r2SCAN meta-GGA gives tetragonal ZnGa2SiP4 (I-42m, tetragonal) a shear modulus G of 59 GPa and a Young's modulus (Y) of 145 GPa. r2SCAN+rVV10 gives rhombohedral Na2Zn2Al7P9 (R3m, rhombohedral) an enthalpy of formation of -0.65 eV atom⁻¹.